Simulation summary

compound; space group; method; result
LaCo2Zn5; Immm; r2SCAN; Fermi-level density of states 0.47 per eV per atom
GaZn11Y; C2/m, No. 12; r2SCAN; "unscreened free-electron (Drude) plasma energy 5.82 eV; smallest eigenvalue of the unscreened plasma frequency tensor 5.19 eV; first (lowest) plasmon energy 12.84 eV; localized surface plasmon resonance quality factor −ε1/ε2 at 633 nm 0.09; solar absorptance at zero transmittance 31 %; daylight transmission at 10 nm thickness 8 %"